| compound | symmetry | system | theory | remark | density of states within about 0.4 eV of the Fermi level [states/eV per atom] |
|---|---|---|---|---|---|
| ordered SnSSe₀.₅Te₀.₅ | P3m1, No. 156 | - | optB88-vdW | - | 0.260 |
| S₂Se₂SnZr | Cmmm, No. 65 | m/n superlattice, m = 3, n = 3 | PBE | - | 0.206 |
| PdPtSi₂ | Pmc2₁, No. 26 | - | PBE | - | 0.261 |
| N₃NbTa₂ | P6̄2m, No. 189 | - | PBEsol | - | 0.080 |
| ordered Cd₀.₅Zn₀.₅O | P4/mmm, No. 123 | - | PW91 | doubtful | 0.039 |
| Pb2CSi | R3m | - | optB88-vdW | - | 0.233 |
| ordered Ta₀.₅Nb₀.₅WGeSi₃ | Pm, No. 6 | m/n superlattice, m = 1, n = 1 | PBE | - | 0.254 |
| C15 HfZn₂ | - | - | PBE | doubtful | 0.912 |
| AuYZn | I4mm, No. 107 | - | PW91+SOC | doubtful | 0.476 |
| B₂CdLi | P3̄m1, No. 164 | m/n superlattice, m = 4, n = 4 | PBE | - | 0.181 |
| Ti2PBr | P-6m2 | - | PW91 | - | 0.533 |
| AgLi₂Sb | Fm3̄m, No. 225 | - | AM05 | doubtful: the cell's symmetry or starting geometry may have kept it from a lower structure | 0.244 |